First-principles data

The recoil ejection of SiBr from the surface of Si(111) with an on-top H monolayer (one per top Si) in which Br replaces H at an areal density of 0.9 nm⁻² (single trajectory, recoil energy 18.78 eV, whole SiBr group kicked along the outward surface normal, 3 Si–Si bonds to the surface, group's Si atom 2.26 Å below the topmost atom, 1.15 nm² cell, 0 K) was studied in r2SCAN molecular dynamics, where its greatest force pulling the SiBr back equals 4.82 eV/Å, its rise of the SiBr at the greatest force equals 1.13 Å, its angle of its flight from the normal (as the SiBr comes clear) equals 0 degrees, its kinetic energy of its lateral motion (as the SiBr comes clear) equals 0.00 eV, its kinetic energy of its rotation and vibration (as the SiBr comes clear) equals 0.13 eV and its kinetic energy of the slab (as the SiBr comes clear) equals 0.80 eV.